Computed values

| crystal | symmetry | system | functional | remark | result |
|---|---|---|---|---|---|
| TaNb3Mo | P-1 | - | HSE06 hybrid DFT | - | density of states within about 0.2 eV of the Fermi level 0.933 states/eV per atom |
| Cd2Zn3Se5 | I-4m2 | (100) surface, 4.1 Å film | HSE06 hybrid DFT | - | theoretical smallest direct gap 2.892 eV |
| Y2PdGa | P21/m | neutral Y vacancy (next to 4 Ga and 3 Pd), 32-atom cell | r2SCAN meta-GGA | - | mean outward shift of the defect site's first shell of neighbours -0.545 Å; largest shift of a host atom 1.677 Å |
| ZrIr2Ni | P4/mmm | - | r2SCAN meta-GGA | - | formation energy -0.66 eV per atom |
| K2MoO3S | P-1 | P substitutional on S, substitution level 1/4 | DD-RSH-CAM | doubtful | theoretical widest gap near the Fermi level 3.217 eV |
| MgZnSe2 | Pmc21 | (010) surface, 21.3 Å film | r²SCAN+D3(BJ)+SOC | doubtful: it includes the strain energy of another functional's geometry | surface energy 0.61 J/m² |
| PdCu2In | P4/mmm | Fe substituting for Cu, 1 in 16 | SevenNet-0 (machine-learned potential) | - | substitution energy 0.65 eV |
| Co3AuN | Pm-3m | Mn substitutional on Au, substitution level 1/8 | WC | - | density of states within about 0.4 eV of the Fermi level 1.067 states/eV per atom; spin polarisation near the Fermi level -55.86 %; net spin moment of the cell 35.41 μB; largest spin moment on one atom 3.417 μB |